Calculated properties

Hg4SiGe3Te4 in P3m1, #156, (0001) biaxial strain, ε = -1.5%; r²SCAN; lattice constant a: 8.255 Å; lattice constant c: 5.709 Å; density: 7.683 g/cm³; mean distance to the nearest neighbour: 2.814 Å; shortest distance from Te to its first shell of neighbours: 2.714 Å; longest distance from Te to its first shell of neighbours: 2.851 Å